low-density amorphous InGaZnO4 (5.53 g/cm³), O atom (bonded to 1 Ga and 2 Zn; 3.32 Å from the defect) at an O vacancy holding one H (charge -1; as H on metal; the missing O was bonded to 1 Ga and 2 Zn; nearest metals Ga at 1.8 Å, Zn at 2.1 Å, Zn at 2.6 Å, In at 2.9 Å and Ga at 3.1 Å) by LAK on r2SCAN geometries (remark: such values missed their lab check; a learned potential made the glass; the structure isn't a minimum in HSE06; it may ionize in a larger cell; metals trap two of the electrons, and in HSE06 such forms are almost never as stable as charge +1; includes a lasting rearrangement of the glass; the sign means little, as η is near 1) -> quadrupole coupling C_Q of ¹⁷O -4.38 MHz